Simulation summary

wurtzite-phase Al₀.₆₇Sc₀.₃₃N(0001) layer between two platinum (111) contacts held at the same potential, 8 cation planes thick, ordered alloy with zigzag chains of the rarer cation, fcc Pt strained to fit the film, abrupt single-domain model, with Ru in place of the metal of the electrode's first plane at its top interface | PBEsol with a finer k-mesh on r2SCAN+rVV10 geometries (remark: not checked against measurements; an electrode reconstructed) | energy difference between polarization states (up minus down): 1.36 J/m^2
a shorted capacitor of polar (Pca21) Hf0.5Zr0.5O2 (001) between Mo(110) electrodes, 8 cation planes thick, ordered alloy, bcc Mo strained to fit the film, abrupt single-domain model, polarization counted from cubic fluorite, with Ta in place of the metal of the electrode's first plane at its top interface | PBEsol with a finer k-mesh on r2SCAN+rVV10 geometries (remark: not checked against measurements) | energy difference between polarization states (up minus down): 0.31 J/m^2
shorted Hf₀.₅Zr₀.₅O₂-based FeCAP (Pca21 phase, (111) orientation) with Pt(111) electrodes, 6 cation planes thick, ordered alloy, fcc Pt strained to fit the film, abrupt single-domain model, polarization counted from cubic fluorite, with W in place of all the outermost cations and 1 O added for each outermost cation at its top interface | spin-polarized r2SCAN+rVV10 on geometries relaxed without spin (remark: not checked against measurements; an electrode reconstructed) | energy difference between polarization states (up minus down): 0.30 J/m^2
shorted Hf₀.₅Zr₀.₅O₂-based FeCAP (Pca21 phase, (111) orientation) with Rh(111) electrodes, 6 cation planes thick, ordered alloy, fcc Rh strained to fit the film, abrupt single-domain model, polarization counted from cubic fluorite, with 1/2 O removed and 1/2 F added for each outermost cation at its top interface | PBEsol with a finer k-mesh on r2SCAN+rVV10 geometries (remark: not checked against measurements) | energy difference between polarization states (up minus down): 0.01 J/m^2
(001)-oriented polar orthorhombic Hf₀.₅Zr₀.₅O₂ (space group Pca2_1) between short-circuited oxygen-terminated RuO₂(100) electrodes, 8 cation planes thick, ordered alloy, rutile RuO2 strained to fit the film, abrupt single-domain model, polarization counted from cubic fluorite, with 1/2 O removed and 1/2 F added for each outermost cation at its top interface | spin-polarized r2SCAN+rVV10 on geometries relaxed without spin (remark: not checked against measurements; an electrode reconstructed; an energy is sensitive to spin) | energy difference between polarization states (up minus down): 0.35 J/m^2
RuAl/Hf₀.₅Zr₀.₅O₂/RuAl capacitor (polar Pca2_1 (001) film, (110) electrodes, short-circuited), 8 cation planes thick, ordered alloy, CsCl-type RuAl strained to fit the film, abrupt single-domain model, polarization counted from cubic fluorite, with 1/2 O removed and 1/2 N added for each outermost cation at its top interface | PBEsol with a finer k-mesh on r2SCAN+rVV10 geometries (remark: not checked against measurements) | energy difference between polarization states (up minus down): -0.03 J/m^2
a shorted capacitor of wurtzite Al0.67Sc0.33N (0001) between Ti-ended TiN(111) electrodes, 8 cation planes thick, ordered alloy with zigzag chains of the rarer cation, rock-salt TiN strained to fit the film, abrupt single-domain model, with Sc in place of all the outermost cations at its top interface | r2SCAN+rVV10 (remark: not checked against measurements; the electrode is strained by up to 5.6%) | energy difference between polarization states (up minus down): 0.46 J/m^2